Computed values

DFT (r2SCAN) run on Nb₂VN₃ in R32, No. 155 finished: density of states within about 0.4 eV of the Fermi level = 0.165 states/eV per atom
DFT (LDA) run on SnSi₅ in P3m1, No. 156, neutral Sn monovacancy (V_{Sn}) (site 1 of 2), 36-atom cell finished: density of states within about 0.4 eV of the Fermi level = 0.174 states/eV per atom